Computed values

Sn₂VHfO₈ (Immm) was studied in PBEsol+U, where its largest spin moment on one atom equals 1.022 μB and its energy of mixing from VSnO4 and HfSnO4 in the Cmmm structure equals 20.26 meV/atom.

Within optB88-vdW, a P_N center (site 6 of 6) in NbZr₄HfN₆ (P3m1) (on 1 of 18 sublattice sites) is found to have a density of states within about 0.4 eV of the Fermi level of 0.339 states/eV per atom.

A (0001) slab of D019 PtCo₃ (6.1 Å slab) was studied in GGA-PBEsol (remark: doubtful), where its density of states within about 0.2 eV of the Fermi level equals 0.950 states/eV per atom and its spin polarisation near the Fermi level equals -59.24 %.

Within HSE, a Se_Ru center in FeSi-type RuGe (on 1 of 16 sublattice sites) is found to have a computed gap between filled and empty levels of 0.000 eV, a net spin moment of the cell of 2 μB and a largest spin moment on one atom of 0.331 μB.

Within r²SCAN, a Rh_Ir center in IrSr₄O₆ (R3̄c) (on 1 of 4 sublattice sites) is found to have a lattice constant a of 9.753 Å, a lattice constant c of 11.84 Å, a mean distance from the doped site to its 6 nearest neighbours of 2.101 Å and a change in volume per atom of 0.021 %.

A (110) slab of Al₃AgY₄ (P4/mmm) (7.5 Å slab) was studied in r2SCAN+SOC, where its work function equals 3.6 eV.

Within r²SCAN, a N_O center in Na₂SO₃ (P3̄) (on 1 of 18 sublattice sites) is found to have a net spin moment of the cell of 1 μB and a largest spin moment on one atom of 0.249 μB.

Within HSE06+D3, Na₂H₆PtO₆ (P3̄) is found to have a computed band gap of 4.5 eV.